Computed values

- titanium orthosilicate (space group No. 65): PET-OMAD-S (machine-learned potential) shear modulus (Hill average) 145.9 GPa, Young's modulus (Hill average) 365.7 GPa, Poisson's ratio (Hill average) 0.253, longitudinal speed of sound in a polycrystal 10.18 km/s, transverse speed of sound in a polycrystal 5.851 km/s, elastic Debye temperature 927.1 K
- Ti2SnN (space group No. 160): GGA-PBEsol density of states within about 0.2 eV of the Fermi level 0.612 states/eV per atom, mean Fermi velocity 3.611 10⁵ m/s, shear modulus (Hill average) 85.18 GPa, Young's modulus (Hill average) 217.1 GPa, elastic constant C11 259.7 GPa, elastic constant C12 102.6 GPa
- PdGa2 (space group No. 225): GGA-PBEsol elastic constant C44 24.10 GPa, Poisson's ratio (Hill average) 0.419, longitudinal speed of sound in a polycrystal 4.102 km/s, transverse speed of sound in a polycrystal 1.530 km/s, elastic Debye temperature 200.6 K
- Ba2ZrSnO6 (space group No. 87): r2SCAN+rVV10 energy of formation -3.14 eV per atom
- Mn2OsSi (space group No. 47), ε_biax = +2.4% in the (100) plane: OFR2 (remark: doubtful) net moment 0.50 μB per atom
- Cs2LiSbBr6 (space group No. 225): r²SCAN volume 34.1 Å³ per atom
- Sr3VAsO8 (space group No. 160): PET-MAD-S 1.6 (machine-learned potential) volume 14.0 Å³ per atom
- FePt2Zn (space group No. 123): r²SCAN energy of formation -0.48 eV per atom